Calculated properties

[r2SCAN ΔSCF on r2SCAN+rVV10 geometries] Si3N4 (amorphous, 4.3 NH2 + 4.3 NH per nm²), surface N atom (bonded to 3 Si; 3.7 Å below the adsorbate-free surface's top heavy atom) beside intact adsorbed Zr(NMe2)4, adsorbate coverage of 0.86 per nm² (remark: its lab check passed, but had no case like this; one small patch, and a learned potential made the glass; the surface is metastable, as it has a lower form; partly dissociated, with a bond stretched by over 18%; a bond of the surface opens): N 1s binding energy (referenced to the vacuum level of the adsorbate-free surface, calibrated to one measured line) = 401.23 eV, N 1s binding energy shift relative to the substrate peak = 0.21 eV, initial-state N 1s chemical shift referenced to the substrate signal = 0.46 eV, final-state (screening) contribution to the N 1s binding energy shift from the substrate line = -0.25 eV
[HSE06 ΔSCF on r2SCAN+rVV10 geometries] α-cristobalite SiO2(101) slab with single (Q3) silanols at a coverage of 4.9 nm⁻², N atom (in C16H41N4Nb; bonded to C and Nb) of reacted Nb(NtBu)(NEt2)3 (turned into C16H41N4Nb (with H2 from the slab, on O)), adsorbate coverage of 0.61 per nm² (remark: its lab check passed, but had no case like this; other products may be lower): N 1s binding energy (referenced to the vacuum level of the adsorbate-free surface, calibrated to one measured line) = 403.20 eV